Computed values

Within PBEsol, the band of the Si-O stretch of OH bonded to Si (mixed with the bend of OH bonded to Si; motion of the slab's own bonds; the highest in wavenumber of 3 such; one mode per cell) at the reacting site after the step (O)2Hf(NEtMe)2* + H2O → (O)2Hf(NEtMe)(OH)* + HNEtMe (earlier: Hf(NEtMe)4 binds at O-H and loses NEtMe as HNEtMe, then the grafted group loses NEtMe as HNEtMe to another O-H) on amorphous SiO2 slab bearing 4.1 OH per square nanometer of surface (simulation cell of 1.5 nm²) (remark: such values missed their lab check in r2SCAN+rVV10; one small patch, and a learned potential made the glass; the product may have lower forms) is found to have a harmonic vibrational frequency of 1036 cm^-1. The Ba_Hf–S_O pair in baddeleyite-type HfO2 (charge +4, at a 3-fold site of O, C1 symmetry, local vibrational mode: the 2nd highest of 3, mainly a stretch of O-S) was studied in PBEsol at r²SCAN's lattice (remark: its lab check passed, but had no case like this), where its harmonic frequency equals 901 cm^-1.